Crystal; Symmetry; Theory; Result
tetragonal Nb3Ir4Zn; P4/mmm; r2SCAN; "plasma frequency ωp 6.77 eV; Fermi velocity vF (rms) 5.96 ×10⁵ m/s; product of resistivity and mean free path 6.87 ×10⁻¹⁶ Ω m²; lowest Drude plasma frequency 5.95 eV; largest intraband plasma frequency 7.14 eV; product of resistivity and electron mean free path along the most favourable axis 6.12 ×10⁻¹⁶ Ω m²"
hexagonal Ti5MnSn3; P6_3/mcm; r2SCAN; "largest local spin moment inside an integration sphere 2.02 μ_B; total energy of the lowest non-AM ordering minus that of the lowest AM ordering -211 meV per magnetic atom"
tetragonal LuCu2Si2; I4/mmm; r2SCAN; "L* value 75; CIE 1976 a* coordinate 6; yellowness (b*) 3; C* 7"
orthorhombic FrLiCm2O4; Cmcm; HSE06; calculated Eg 4.0 eV
tetragonal Sr2IrPdN; P4/mmm; r2SCAN; "Bader partial charge averaged over Sr sites 1.39 e; Bader partial charge averaged over Ir sites -0.28 e; Bader partial charge averaged over Pd sites -1.19 e; Bader partial charge averaged over N sites -1.32 e"
hexagonal CaBi4Si3O13; P6_3; r2SCAN; "Ca-site Vzz -3.53 ×10²¹ V/m²; η of the EFG at Ca 0.00; absolute value of the nuclear quadrupole coupling constant of calcium 3.48 MHz; maximum calcium nuclear quadrupole resonance (NQR) frequency 0.746 MHz; Si-site Vzz 1.97 ×10²¹ V/m²; η of the EFG at Si 0.27"
tetragonal Nb4Rh5Zn; P4/mmm; r2SCAN; "mean Bader atomic volume of niobium 13.5 Å3; mean Bader atomic volume of rhodium 17.4 Å3; mean Bader atomic volume of zinc 10.8 Å3"
tetragonal HfTiSb; P4/nmm; r2SCAN; "mean Bader atomic volume of hafnium 17.4 Å3; mean Bader atomic volume of titanium 13.5 Å3; mean Bader atomic volume of antimony 29.4 Å3"